DFT results

NiNb2Ti5Si8 [Pm] | optB86b-vdW | mean density of states in a window of roughly ±0.4 eV centred on EF: 0.482 states/eV per atom
Al4Ti8CN3 [P2/m] | r²SCAN (remark: doubtful: the average over energy may be far from the value at the Fermi level itself, and can even change the other way) | mean density of states in a window of roughly ±0.4 eV centred on EF: 0.427 states/eV per atom
InSbTe3 [P-1] | SCAN | mean density of states in a window of roughly ±0.4 eV centred on EF: 0.267 states/eV per atom
Ga6As [R-3m] | r²SCAN+SOC | mean density of states in a window of roughly ±0.4 eV centred on EF: 0.271 states/eV per atom
ordered NbMoS0.5Se3.5 [P3m1], under uniaxial strain of -0.8% in the [1-100] direction | PBE+D3(BJ) | mean density of states in a window of roughly ±0.4 eV centred on EF: 0.387 states/eV per atom | E_strain: 0.681 meV atom⁻¹ | σ_uniaxial (tensile > 0): -1.236 GPa
Sn3Cu2Ag10Sb [Pm] | revPBE+D3(BJ) | mean density of states in a window of roughly ±0.4 eV centred on EF: 0.257 states/eV per atom
iron thioindate [Fd-3m], ISPIN = 1 | GGA-PBE | mean density of states in a window of roughly ±0.4 eV centred on EF: 0.899 states/eV per atom
Nb4TaHfN6 [Pm], under uniaxial strain of -2.4% in the [010] direction | r²SCAN | mean density of states in a window of roughly ±0.4 eV centred on EF: 0.273 states/eV per atom | E_strain: 10.85 meV atom⁻¹ | σ_uniaxial (tensile > 0): -13.33 GPa
Co5IrZrGe6 [Cmm2] | GGA-PBEsol | mean density of states in a window of roughly ±0.4 eV centred on EF: 0.667 states/eV per atom
Al7Ge2Si7 [P3m1] | LDA | mean density of states in a window of roughly ±0.4 eV centred on EF: 0.317 states/eV per atom
orthorhombic NiTiSi [Pnma] | r²SCAN | mean density of states in a window of roughly ±0.4 eV centred on EF: 0.463 states/eV per atom
ReMo3Se8 [Pmm2] | LDA | mean density of states in a window of roughly ±0.4 eV centred on EF: 0.236 states/eV per atom
Ta2NbN3 [Imm2], +1.2% uniaxial strain along [001] | GGA-PBEsol | mean density of states in a window of roughly ±0.4 eV centred on EF: 0.083 states/eV per atom | E_strain: 2.620 meV atom⁻¹ | σ_uniaxial (tensile > 0): 6.630 GPa
CuSeS [Pca2_1], (001)-plane biaxial strain: +1% | GGA-PBE | mean density of states in a window of roughly ±0.4 eV centred on EF: 0.571 states/eV per atom | E_strain: 1.072 meV atom⁻¹ | mean in-plane stress (negative in compression): 0.954 GPa
FeCuSeTe [Pmm2], (001)-plane biaxial strain: +0.8% | LDA | mean density of states in a window of roughly ±0.4 eV centred on EF: 0.399 states/eV per atom | maximum atom-resolved spin moment: 2.863 μB
ordered NbWSe3.5Te0.5 [Cm], (100)-plane biaxial strain: -1.5% | LDA (remark: doubtful) | mean density of states in a window of roughly ±0.4 eV centred on EF: 0.491 states/eV per atom
Sn4MoS10 [P-3m1], under 4 GPa | rVV10 (remark: doubtful: the average over energy may be far from the value at the Fermi level itself, and can even change the other way) | mean density of states in a window of roughly ±0.4 eV centred on EF: 0.203 states/eV per atom
PbGe5C2 [P3m1], under 1.5 GPa | rev-vdW-DF2 | mean density of states in a window of roughly ±0.4 eV centred on EF: 0.200 states/eV per atom
Al3In3N5P [P3m1], using the Ga3Al3N5P cell parameters | rev-vdW-DF2 | mean density of states in a window of roughly ±0.4 eV centred on EF: 0.093 states/eV per atom
VO2 [Pmc21] | GGA-PBE (remark: not the ground state; doubtful: the cell's symmetry or starting geometry may have kept it from a lower structure) | mean density of states in a window of roughly ±0.4 eV centred on EF: 0.633 states/eV per atom | maximum atom-resolved spin moment: 0.883 μB
NiAs-type CrTe [P63/mmc], spins alternating (0001) planes | GGA-PBE (remark: doubtful) | mean density of states in a window of roughly ±0.4 eV centred on EF: 0.987 states/eV per atom
NiCu2Se3 [P-6m2] | PBE+rVV10L | mean density of states in a window of roughly ±0.4 eV centred on EF: 0.661 states/eV per atom | spin polarization P close to the Fermi level: -15.84 % | maximum atom-resolved spin moment: 0.432 μB
VSi3C4 [P3m1] | GGA-PBEsol | mean density of states in a window of roughly ±0.4 eV centred on EF: 0.194 states/eV per atom
Pb11Bi [Pmm2], +1.6% uniaxial strain along [001], other dimensions held | optB88-vdW (remark: doubtful) | mean density of states in a window of roughly ±0.4 eV centred on EF: 0.531 states/eV per atom